First-principles data

Calculations on Ca3GaN3 in P21/c, monoclinic with DFT-r2SCAN yield a formation energy of -0.9 eV/atom.
Calculations on BaCaBiH in P4/nmm, tetragonal with r2SCAN+rVV10 yield a formation energy of -0.9 eV/atom.
Calculations on Sc2Mn3Fe in Cmcm, orthorhombic with DFT-r2SCAN yield a formation energy of -0.1 eV/atom.
With DFT-r2SCAN, we obtain for YAgSn2S4 in P2/m a formation energy of -0.9 eV/atom.
Calculations on KBiMnBr6 in P-31c, trigonal with r2SCAN+U+rVV10 yield a formation energy of -1.2 eV/atom.
Calculations on In7Se10 in R32, rhombohedral with r2SCAN+rVV10 yield a formation energy of -0.7 eV/atom.
With r2SCAN+rVV10, we obtain for BaAuSn2As in Cmcm, orthorhombic a formation energy of -0.6 eV/atom.
With r2SCAN+rVV10, we obtain for KAuAmSe3 in Cmcm, orthorhombic a formation energy of -1.2 eV/atom.
Calculations on Mg2Pd21P6 in Fm-3m, cubic with DFT-r2SCAN yield a formation energy of -0.6 eV/atom.
With DFT-r2SCAN, we obtain for YMg8Cu4 in I4/mmm, tetragonal a formation energy of -0.1 eV/atom.
When H3PO3 (Pna21) is measured, the formation enthalpy is -964.4 kJ/mol, or -1.428 eV/atom (298 K). With r2SCAN+rVV10, we obtain for H3PO3 in Pna21, orthorhombic a formation energy of -1.4 eV/atom.
Calculations on NdH2Br in R-3m, rhombohedral with r2SCAN+rVV10 yield a formation energy of -1.2 eV/atom.